r²SCAN predicts that NaBiS2 (space group R-3m) has a Bader volume averaged over Na sites of 9.5 Å^3, a Bader volume averaged over Bi sites of 21.7 Å^3 and a Bader volume averaged over S sites of 32.2 Å^3.
r²SCAN predicts that YHfCu (space group I4/mmm, #139) has a principal EFG component Vzz at the Y site of 1.24 ×10²¹ V/m², an electric field gradient asymmetry η at the yttrium nucleus of 0.00, a principal EFG component Vzz at the Hf site of -28.8 ×10²¹ V/m², an electric field gradient asymmetry η at the hafnium nucleus of 0.57, an unsigned quadrupole coupling constant (QCC) of Hf of 2346 MHz and a highest ν_NQR(Hf) of 486 MHz.
HSE06 predicts that K2ThBr4Cl2 (space group C2/m) has a calculated band gap Eg of 5.38 eV.
r2SCAN+U predicts that Ba₃Mn₂MoO₉ (space group P3̄m1, #164) has an enthalpy of formation of -2.61 eV per atom.
r²SCAN gives SrAu₄In₂Al (space group R3̄m, #166) an electronic density of states at the Fermi level N(EF) of 0.30 per eV per atom.
r2SCAN+rVV10 gives FrLiPbS₂ (space group C2/m, #12) an energy separation ΔE to the next valence band of 0.19 eV.
r²SCAN gives Nb₂RhZn (space group Pmmm, #47) a C44 of 116 GPa, a C55 of 18.1 GPa and a C66 of 129 GPa.
r²SCAN predicts that IrB (iridium monoboride) (space group P6̄m2, #187) has a minimum Ir–B interatomic distance of 2.21 Å.
r²SCAN predicts that Pu(BH₄)₂ (space group R3̄m, #166) has a minimum B–H interatomic distance of 1.20 Å and a minimum Pu–H interatomic distance of 2.40 Å.
r2SCAN+rVV10 predicts that NaZn2GaCl6 (space group C2/c) has a centre of gravity of the occupied Cl 3p states with respect to the top of the valence band of -2.86 eV.
r2SCAN+U predicts that RaNiAtO₆ (space group C2, #5) has a convex hull distance ΔE_hull of 69 meV per atom, a mass density of 6.80 g/cm³ and a spin-orbit-corrected formation energy per atom of -1.085 eV per atom.
r²SCAN predicts that La₂RuIr₃Ge₄ (space group P4̄m2, #115) has a mean atomic volume of 18.7 Å³/atom.
r2SCAN+rVV10 gives Cs₂PuI₂Cl₄ (space group I4/mmm, #139) an electron effective mass me* along the c direction of 2.0 mₑ.
r2SCAN+rVV10 predicts that Rb₃Ca₂CuCl₉ (space group C2/m, #12) has a mean atomic volume of 27.4 Å³/atom.
r2SCAN+rVV10 predicts that Ba₂Ag₄GeBi₃ (space group P4̄m2, #115) has an Im ε_inter at ħω = 3 eV of 14 and an Im ε_inter at ħω = 5 eV of 6.6.
r²SCAN gives MgNiRh4In2 (space group P4/mmm) a ρλ product along the least favorable axis of 26.2 ×10⁻¹⁶ Ω m² and a spin polarization P of the electric current of 50 %.
r2SCAN+rVV10 gives TeSeBr (space group Cmcm, #63) a minimum Te–Se interatomic distance of 2.68 Å and a minimum Te–Br interatomic distance of 2.85 Å.
r²SCAN predicts that V₃Ru₃Si₂ (space group R3m, #160) has a plasma frequency of 1.98 eV, a r.m.s. Fermi speed of 2.07 ×10⁵ m/s, a resistivity–mean free path product (ρλ) of 30.2 ×10⁻¹⁶ Ω m², a min. plasma freq. of 1.92 eV, a max. plasma freq. of 2.01 eV and a ρλ product along the best axis of 29.3 ×10⁻¹⁶ Ω m².
r2SCAN+U+rVV10 gives Tl₂Ni(SeO₃)₂ (space group C2/m, #12) a principal EFG component Vzz at the Tl site of -17.6 ×10²¹ V/m², an electric field gradient asymmetry η at the thallium nucleus of 0.21, a principal EFG component Vzz at the Ni site of 22.0 ×10²¹ V/m², an electric field gradient asymmetry η at the nickel nucleus of 0.07, an unsigned quadrupole coupling constant (QCC) of Ni of 86.3 MHz and a highest ν_NQR(Ni) of 43.2 MHz.
r²SCAN gives Li3CrH2O2 (space group Cmmm) an energy separation to the next valence band of the same spin of 0.34 eV.
r²SCAN predicts that PtAuBi (space group F4̄3m, #216) has an average Pt Bader charge of -0.58 e, an average Au Bader charge of -0.26 e and an average Bi Bader charge of 0.84 e.
r2SCAN+rVV10 predicts that C₃₂H₁₆Cl₂N₈Sn (space group P1̄, #2) has a Bader volume averaged over Sn sites of 10.5 Å^3, a Bader volume averaged over C sites of 9.7 Å^3, a Bader volume averaged over N sites of 15.0 Å^3, a Bader volume averaged over H sites of 6.7 Å^3 and a Bader volume averaged over Cl sites of 35.3 Å^3.
r²SCAN gives BaNiPdSn2 (space group I-4m2) an Im ε_inter at ħω = 0.5 eV of 23, an Im ε_inter at ħω = 0.75 eV of 24, an Im ε_inter at ħω = 1 eV of 17, an Im ε_inter at ħω = 1.25 eV of 16, an Im ε_inter at ħω = 1.5 eV of 9.4 and an Im ε_inter at ħω = 2 eV of 12.
r²SCAN predicts that NbWMo (space group Fmm2) has a Nb 4d electron count per atom (filled states) of 4.2, a barycentre of the filled part of the Nb 4d band referenced to the Fermi energy of -2.10 eV, a W 5d electron count per atom (filled states) of 4.9, a barycentre of the filled part of the W 5d band referenced to the Fermi energy of -2.62 eV, a Mo 4d electron count per atom (filled states) of 5.2 and a barycentre of the filled part of the Mo 4d band referenced to the Fermi energy of -2.51 eV.